Calculated properties

Task: estimate the r2SCAN meta-GGA result for Mg substituting for V in ZnVAlO4 (Imma) (1 in 4).
Answer: lattice constant a 5.756 Å, lattice constant b 5.813 Å, lattice constant c 8.322 Å, mean distance from the doped site to its 6 nearest neighbours 2.047 Å and change in volume per atom -0.896 %

Task: estimate the DFT (PBEsol) result for lead sesquioxide (Pb$_{2}$O$_{3}$) (#148).
Answer: lattice constant a 5.766 Å and lattice constant c 17.43 Å